{"compound": "hexagonal Br₈Ge₃Sn", "space_group": "P6̄m2", "system": "-4.5% biaxial strain in the (0001) plane", "method": "rev-vdW-DF2", "relative change in the (0001) interplanar spacing [%]": 1.027}